Calculated properties

formula & space group & system & functional & remark & result \\
\hline
CsCo2P2 & I4/mmm & -1.6% uniaxial strain along [001] & GGA-PBEsol & - & wavenumber of the lowest-lying optical phonon at the Brillouin zone centre (negative if imaginary) 79.51 1/cm \\
intermetallic MgLaAg$_{2}$Al & I$\bar{4}$m2 & - & GGA-PBEsol & without LO-TO splitting & maximum zone-center phonon frequency (no LO-TO splitting) 268 1/cm \\